amorphous In-Ga-Zn oxide (In:Ga:Zn = 1:2:1), O atom (neighbours Ga at 1.89 Å (which has 4 O), Zn at 1.97 Å (4 O), Zn at 2.06 Å (4 O), In at 2.15 Å (5 O)), defect-free, quenched sample 2 by r2SCAN ΔSCF (remark: not checked against measurements; a learned potential made the glass) => ΔBE(O 1s) relative to the O mean in the defect-free film 0.63 eV
gaseous CH2I2, name: diiodomethane by ωB97X-D3(BJ) => distance from central C to ligand H 1.083 Å, distance from central C to ligand I 2.109 Å, H–C–H angle 111 degrees, angle subtended at C by H and I 108 degrees, I–C–I angle 113 degrees
m-ZrO₂(1̄11) hydroxylated with 4.5 bridging OH nm⁻², reaction O-H* + HfCp(NMe2)3 → O-Hf(NMe2)3* + CpH (HfCp(NMe2)3 = (cyclopentadienyl)tris(dimethylamido)hafnium), surface cell area 1.33 nm², p = 10 Pa by transition-state theory on HSE06-D3(BJ)//r2SCAN+rVV10 (remark: r2SCAN+rVV10 missed its lab check on sticking probabilities; a lower, reacted state exists; includes a rearrangement of the surface; other bonds change too; with estimated vibrations) => log10 of the rate constant from the adsorbed state in s⁻¹ at 250 °C 7.8
Mo(110) with adsorbed SiF(CH₃)₂ by rev-vdW-DF2 (remark: this method missed its lab check) => ΔE_form (ref. CH₄(g), SiH₄(g), HF(g), H₂(g)) -2.04 eV
tungsten silicide (WSi₂) (space group I4/mmm), migration of the Li interstitial by r2SCAN (remark: not checked against measurements; may not be converged with the cell's size) => dissolution energy of Li at the rate-limiting saddle point (reference: bulk lithium) 5.92 eV
bridged organosilica glass (SiCOH) with 25% CH₂ and 75% O bridges (simulated as Si₃₂C₁₆O₄₈H₃₂), reaction Si-O + HCl → Si-Cl + H-O of one molecule with one Si-O bond, at one 1.63 Å bond picked for a low product, with the attacked Si bonded to 3 O and 1 C, and the leaving O to 2 Si at an angle of 148° to the bond, in the product by r2SCAN+rVV10 (remark: the glass is a bond-switching model) => leaving-group distance d(Si–O_lg) at the attacked Si 3.62 Å, distance between the attacked Si and the Cl of the molecule 2.06 Å, Cl–H distance (Cl from the molecule, H the transferred atom) 2.90 Å, distance of the transferred hydrogen atom from the leaving oxygen atom 0.97 Å
clean Si(100)-p(2×2) with buckled dimers, one impact of a neutral 25 eV Ar atom, incident along the normal, aimed at a point 0.1 Å from the middle of the widest gap between the top atoms, on a line that passes 2.00 Å from Si 1.4 Å below the top and 0.10 Å from Si 2.7 Å below the top, slab at 0 K by r2SCAN molecular dynamics (remark: one trajectory, not a mean) => distance of closest approach between the projectile and any Si atom 1.60 Å, peak recoil kinetic energy of any single Si atom in the slab 12.77 eV
Ta(N(CH3)2)2(NH2) adsorbed on N-terminated ε-TaN(10-11) by r2SCAN+rVV10//rev-vdW-DF2 (remark: the same calculation in rev-vdW-DF2 missed its lab check) => formation energy referenced to solid Ta and gas-phase CH₄, NH₃ and H₂ -0.10 eV
ZrSi2 (space group Cmcm), off-center Ni on Zr's site by LAK + defect scattering theory (remark: not checked against measurements) => direction-averaged residual resistivity per atomic percent in the dilute limit 59.8 μΩ cm per at.%
the 180° domain wall on (010) in polar orthorhombic (Pca21) HfO2, with the tetragonal pattern kept and the polar layers shifted by half a cell, strained across the polar axis by 0% along a and -3% along b by HSE06 on r2SCAN+rVV10 geometries (remark: not checked against measurements) => computed E_gap (of a single domain, on the supercell's k-mesh) 6.07 eV, computed E_gap (with the walls, on the supercell's k-mesh) 6.02 eV, valence band edge relative to the single-domain value 0.08 eV, ΔE_CBM (vs. single domain) 0.02 eV
O_i defect in amorphous In-Ga-Zn oxide, cation ratio In:Ga:Zn = 5:1:6, at a site where it rests at charge 0 as a peroxide ion, with O bonded to Zn at 1.97 Å, Zn at 1.99 Å, and O bonded to In at 2.15 Å, In at 2.24 Å, Fermi level at the conduction band minimum, against ½O2 by r2SCAN (remark: a learned potential made the glass; not checked against measurements, and a related check on crystals missed; one site in one model) => E_form, charge state 0 0.74 eV, E_form, charge state -2 0.17 eV
substrate-free (100) film of beta-Ga₂O₃ (C2/m) made up of 6 cationic layers, indexed on a 12.2 × 3.0 × 5.8 Å cell, 2×1 cell, with 2 × (O replaced by NH) on each face per 35 Å² cell by one-shot HSE06 on r2SCAN+rVV10 orbitals and geometries (remark: not checked against measurements; sensitive to the arrangement of H; the k-mesh can miss a band edge) => average ionization potential of the two surfaces 6.01 eV, Eea averaged over the two sides 2.41 eV, computed E_gap (counting any surface states) 3.60 eV